Mo at the (101̄2)[12̄10] symmetric tilt grain boundary of hcp Ru, A = 0.69 nm² per solute by PBEsol (remark: only its sign in r2SCAN was checked against measurements) → Rice-Wang ΔW_sep per solute, no solute migration to a better surface site after cleavage (< 0 embrittling) 0.11 eV
bcc Mo Σ11 (332)[11̄0] symmetric tilt grain boundary containing O, A = 0.93 nm² per solute by RPBE (remark: only its sign in r2SCAN was checked against measurements) → solute-induced change in the work of separation per solute atom in the Rice-Wang model, lowest-energy site on either fracture surface (negative = embrittling) -1.34 eV
RuAl(110)/3C-SiC(111) CSL heterointerface (Si-terminated SiC) with interstitial C, areal solute density 1/1.64 nm⁻², commensurate 13:20 surface cells, θ = 16.1°, ε(SiC) = 0.8%, -1.3% by RPBE (remark: the same calculation in r2SCAN missed its lab check; an idealized interface, with no sites tried inside the SiC; includes a transfer of charge that parted faces wouldn't have) → change in ideal work of separation per segregant atom, Rice-Wang thermodynamic model, segregant on the SiC fracture surface (negative if embrittling) -0.76 eV
Pb at the Σ9 (221)[1-10] symmetric tilt grain boundary in fcc Cu, one solute atom per 0.77 nm² by PBEsol (remark: only its sign in r2SCAN was checked against measurements) → solute-induced change in the work of separation per solute atom in the Rice-Wang model, lowest-energy site on either fracture surface (negative = embrittling) -1.91 eV
Cl replacing Al at the (112)[11̄0] STGB in θ-CuAl₂, A = 0.83 nm² per solute by PBEsol (remark: not checked against measurements; the fracture surfaces are metastable) → solute-induced change in the work of separation per solute atom in the Rice-Wang model, lowest-energy site on either fracture surface (negative = embrittling) -2.62 eV
F interstitial at the Σ5 (210)/[001] symmetric tilt GB in NiSi₂ (fluorite structure), A = 1.30 nm² per solute by r2SCAN (remark: not checked against measurements; the cut leaves faces that lie above the crystal's plain ones) → Rice-Wang ΔW_sep per solute, no solute migration to a better surface site after cleavage (< 0 embrittling) -1.56 eV, solute-induced change in work of separation, without solute migration to a more stable surface site -0.19 J m-2, ΔE_seg,FS of an interstitial solute from bulk NiSi₂, no solute repositioning after cleavage (negative if bound) -3.70 eV
O atom in an interstitial site at the Σ5 (210) symmetric tilt grain boundary with tilt axis [001] in L12 Al₃Sc, A = 1.12 nm² per solute by PBEsol (remark: not checked against measurements) → Rice-Wang ΔW_sep per solute, no solute migration to a better surface site after cleavage (< 0 embrittling) 0.23 eV
Rh (fcc) sigma-9 (221)[11̄0] symmetric tilt boundary containing S, A = 0.87 nm² per solute by PBEsol (remark: only its sign in r2SCAN was checked against measurements) → Rice-Wang ΔW_sep per solute, no solute migration to a better surface site after cleavage (< 0 embrittling) -1.75 eV